DFT results

DFT-r2SCAN run on a-InGaZnO₄ cooled at a rate of 270 × 10¹² K/s, O atom (bonded to 3 In and 1 Zn; 3.32 Å from the defect) at an O vacancy holding one H (charge +1; as H on metal; the missing O was bonded to 2 In and 2 Ga; nearest metals Ga at 1.8 Å, In at 2.1 Å, Ga at 2.3 Å, In at 2.5 Å and In at 3.6 Å) (remark: such values missed their lab check; a learned potential made the glass; the sign means little, as η is near 1) finished: quadrupole coupling C_Q of ¹⁷O = -1.91 MHz, field-gradient asymmetry η = 0.95